DFT results

Mo2NiP3 in C2/m, #12 by r2SCAN meta-GGA → C44 103 GPa, C55 98.0 GPa, C66 150 GPa, C15 40.9 GPa, C25 2.5 GPa, C35 -29.6 GPa
Ca3Ag2Al9 in Immm by r2SCAN meta-GGA → L* (CIELAB colour) 83, color coordinate a* 2, b* coordinate in CIELAB colour space -2, chroma in the CIE L*a*b* colour space 3
ThOs2B2 in Fddd, #70, 189Os nuclear gamma resonance (NGR) spectrum by r2SCAN meta-GGA → osmium isomer shift δIS (rel. to Ir-189 source) -0.85 mm/s
Mg2Au3Zn2 in Cmmm, #65 by r2SCAN meta-GGA → ε2 at 0.5 eV excluding the intraband (Drude) term 58, ε2 at 0.75 eV excluding the intraband (Drude) term 45, ε2 at 1 eV excluding the intraband (Drude) term 42, ε2 at 1.25 eV excluding the intraband (Drude) term 28, ε2 at 1.5 eV excluding the intraband (Drude) term 24, ε2 at 2 eV excluding the intraband (Drude) term 17
Zr8Al in I4/mmm by r2SCAN meta-GGA → plasma frequency ωp 3.02 eV, RMS Fermi velocity 2.93 ×10⁵ m/s, ρ0 × λ 16.8 ×10⁻¹⁶ Ω m², lowest free-carrier plasma energy 2.94 eV, plasma frequency along the direction where it is highest 3.07 eV, resistivity–mean free path product along the best axis 16.8 ×10⁻¹⁶ Ω m²
LuAlO3 in Imma by r2SCAN meta-GGA → computed direct band gap 5.21 eV
PbO (lead monoxide) in Imm2, #44 by r2SCAN+rVV10 → avg. Bader vol. (Pb) 23.6 Å3, avg. Bader vol. (O) 14.7 Å3
SrCaAg2 in P4/mmm, #123 by r2SCAN meta-GGA → bare Drude plasma energy 5.68 eV, lowest plasmon energy 7.13 eV, plasmonic quality factor −ε1/ε2 at 633 nm 0.18, solar-weighted absorptance of an optically thick sample 35 %, luminous transmittance of a 10 nm thick film 40 %, hyperbolic bandwidth 0.00 eV
Ga3O3N in Pm by r2SCAN meta-GGA → electron density-of-states effective mass 0.26 mₑ, conduction-band effective DOS at 300 K 3.4e+18 per cm³, energy separation between the two lowest conduction bands 2.54 eV, hole effective mass mh* 5.9 mₑ, hole DOS mass mdh 7.8 mₑ, NV (300 K) 5.5e+20 per cm³
V3CrFe2 in P4/mmm, #123 by r2SCAN meta-GGA → number of electrons in occupied 3d states per V atom 3.9, DOS-weighted average of E − EF over occupied V 3d states -2.12 eV, number of electrons in occupied 3d states per Cr atom 5.2, DOS-weighted average of E − EF over occupied Cr 3d states -1.91 eV, number of electrons in occupied 3d states per Fe atom 6.7, DOS-weighted average of E − EF over occupied Fe 3d states -3.05 eV
TiRhPdSn in I-4m2 by r2SCAN meta-GGA → absolute value of the spin moment μS at the Ti site (SOC included) 0.37 Bohr magnetons, absolute value of the spin moment μS at the Rh site (SOC included) 0.25 Bohr magnetons, absolute value of the spin moment μS at the Pd site (SOC included) 0.17 Bohr magnetons, net μ_spin (SOC) 0.89 μB per formula unit
LaAgGa2Al in I-4m2 by r2SCAN meta-GGA → bulk modulus B0 84 GPa